Within r2SCAN+SOC, hexagonal ZrWC$_{2}$ in P$\bar{6}$m2, hexagonal (remark: doubtful: it includes the strain energy of another functional's geometry) is found to have a formation energy of -0.47 eV per atom.
Within PBEsol, PtPdSi in I-4m2 is found to have a formation energy of -0.73 eV per atom.
Within LDA, trigonal Pt$_{2}$SSe$_{3}$ in P3m1, trigonal (remark: doubtful: it includes the strain energy of another functional's geometry) is found to have a formation energy of -0.44 eV per atom.
PbSn4 in I-4m2 was studied in PBEsol, where its formation energy equals 0.08 eV per atom.
monoclinic HfZrTi$_{2}$Si$_{4}$ in Pm, monoclinic was studied in PET-OMat-S (machine-learned potential), where its formation energy equals -0.80 eV per atom.
hexagonal TaGe$_{2}$ in P6$_{2}$22, hexagonal was studied in PBE (remark: doubtful: it includes the strain energy of another functional's geometry), where its formation energy equals -0.21 eV per atom.
HfWTe8 in P422 was studied in MACE-MPA-0 (machine-learned potential), where its formation energy equals -0.30 eV per atom.
α-TiPt was studied in PBEsol, where its formation energy equals -0.95 eV per atom.
Within LDA, a 2D sheet of tetradymite-type Sb$_{2}$SeTe$_{2}$ (1 ML) (remark: doubtful: it includes the strain energy of another functional's geometry) is found to have a formation energy of -0.11 eV per atom.
tetragonal HfZrGe$_{2}$O$_{8}$ in I$\bar{4}$m2, tetragonal was studied in RPBE, where its formation energy equals -2.36 eV per atom.
Within PET-OMat-S (machine-learned potential), a sheet of Pt3Te2SSe3 is found to have a formation energy of -0.37 eV per atom.
Within r2SCAN, hexagonal ThAg$_{2}$ in P6/mmm, hexagonal is found to have a formation energy of -0.16 eV per atom.
Within rSCAN, monoclinic In$_{4}$Ga$_{2}$As$_{5}$P in Cm, monoclinic (remark: doubtful: it includes the strain energy of another functional's geometry) is found to have a formation energy of -0.40 eV per atom.
A 2D sheet of rhombohedral BiSbTe$_{3}$ in R3m, rhombohedral (1 ML) was studied in PBE+D3 (remark: doubtful: it includes the strain energy of another functional's geometry), where its formation energy equals -0.10 eV per atom.
Within LAK, rhombohedral AgAu$_{4}$CuSn$_{6}$ in R3, rhombohedral (remark: doubtful: it includes the strain energy of another functional's geometry) is found to have a formation energy of 0.09 eV per atom.
Within r2SCAN, HfZrSe4 in P21/m is found to have a formation energy of -1.47 eV per atom.
tetragonal MoNi in P4/mmm, tetragonal was studied in PBE (remark: doubtful: it includes the strain energy of another functional's geometry), where its formation energy equals 0.03 eV per atom.
Within PET-OMAD-S (machine-learned potential), HfTi2 in P-6m2 is found to have a formation energy of 0.06 eV per atom.
A 2D sheet of SnGeTeSe was studied in PBEsol, where its formation energy equals -0.13 eV per atom.
monoclinic Mn$_{2}$Fe$_{2}$Co in C2/m, monoclinic was studied in optB86b-vdW (remark: doubtful: it includes the strain energy of another functional's geometry), where its formation energy equals 0.09 eV per atom.
cubic Cs$_{2}$AgSbCl$_{6}$ was studied in PET-OMat-S (machine-learned potential), where its formation energy equals -1.47 eV per atom.
Within MACE-MPA-0+D3(BJ) (machine-learned potential), monoclinic YNbO$_{4}$ in P2$_{1}$, monoclinic is found to have a formation energy of -3.22 eV per atom.
monoclinic InGa$_{2}$Al$_{3}$AsP$_{5}$ in Cm, monoclinic was studied in PBEsol, where its formation energy equals -0.42 eV per atom.
tetragonal In$_{3}$GaTe$_{4}$ in I422, tetragonal was studied in LDA, where its formation energy equals -0.23 eV per atom.
Within PET-OMat-S (machine-learned potential), trigonal AlBNSb in P3m1, trigonal is found to have a formation energy of -0.18 eV per atom.
Cs2CdF4 in I4/mmm was studied in SevenNet-l3i5 (machine-learned potential), where its formation energy equals -2.57 eV per atom.
A 2D sheet of rhombohedral Sb$_{2}$STe$_{2}$ in R3m, rhombohedral (1 ML) was studied in PBE+D3 (remark: doubtful: it includes the strain energy of another functional's geometry), where its formation energy equals -0.07 eV per atom.
froodite (Bi$_{2}$Pd) was studied in PW91 (remark: doubtful: it includes the strain energy of another functional's geometry), where its formation energy equals -0.20 eV per atom.
Nb2SC in Imm2 was studied in PET-MAD-S 1.6 (machine-learned potential), where its formation energy equals -0.80 eV per atom.
Within LDA, hexagonal WRu$_{3}$ in P6$_{3}$/mmc, hexagonal (remark: doubtful: it includes the strain energy of another functional's geometry) is found to have a formation energy of -0.06 eV per atom.
TaNb5N6 in P-62m was studied in PBE, where its formation energy equals -1.14 eV per atom.
orthorhombic Hg$_{2}$ZnTe$_{3}$ in Imm2, orthorhombic was studied in r2SCAN, where its formation energy equals -0.31 eV per atom.